{"formula": "TaIrCo", "sg": "P6_3/mmc", "xc": "HSE06 hybrid DFT", "calculated band gap [eV]": 0.00}
{"formula": "LaTaGe", "sg": "P4/nmm", "xc": "HSE06 hybrid DFT", "calculated band gap [eV]": 0.00}
{"formula": "Pt2ZnGe2", "case": "slab model of the (11-20) surface, ~9 Å thick, indexed on the ordered crystal's axes", "xc": "HSE06 hybrid DFT", "calculated band gap [eV]": 0.00}
{"formula": "U2O2Cl5", "sg": "Cmmm", "xc": "rMS-RPBEl", "remark": "doubtful", "calculated band gap [eV]": 0.00}